First-principles data

hafnium scandium cobalt antimonide (Hf<sub>3</sub>Sc<sub>3</sub>CoSb<sub>2</sub>) in #189 was studied in rSCAN, where its density of states within about 0.2 eV of the Fermi level equals 1.228 states/eV per atom.
Within LDA, Fe<sub>3</sub>PtNi<sub>2</sub> intermetallic in #156 (using the Ru<sub>3</sub>PtNi<sub>2</sub> cell parameters) is found to have a density of states within about 0.2 eV of the Fermi level of 1.405 states/eV per atom, a spin polarisation near the Fermi level of -71.18 %, a largest spin moment on one atom of 2.715 μB and an orbital moment of the most magnetic element of 0.082 μB.
Within GGA-PBEsol, RuRh<sub>4</sub>Ni intermetallic in #38 is found to have a density of states within about 0.2 eV of the Fermi level of 1.532 states/eV per atom, a spin polarisation near the Fermi level of -2.26 % and a largest spin moment on one atom of 0.194 μB.
Within MN15-L, vanadium titanium carbide (V<sub>4</sub>TiC<sub>5</sub>) in #166 (at a pressure of 6 GPa) is found to have a density of states within about 0.2 eV of the Fermi level of 0.339 states/eV per atom.